Computed values

formula & space group & case & method & remark & result \\
\hline
CaBi2RuO6 & R3 & Cd substituting for Bi (site 1 of 2), 1 in 6 & AM05 & doubtful: it includes the strain energy of another functional's geometry & substitution energy E$_{sub}$ 0.21 eV \\
Al$_{11}$InP$_{2}$Sb$_{10}$ & Amm2 & - & r2SCAN & - & calculated bandgap 1.09 eV \\
MgCdSSe & Pmn2$_{1}$ & (100) surface plane, 8.3 Å thick & BLYP & doubtful: it includes the strain energy of another functional's geometry & surface energy 0.27 J m⁻² \\
Hf$_{9}$In$_{2}$Ga$_{25}$ & C2/m & closely spaced dopants & r2SCAN & - & D(E) averaged from about 0.4 eV below to about 0.4 eV above E$_{F}$ 0.255 states/eV per atom; pair binding energy (negative = bound) -0.004 eV \\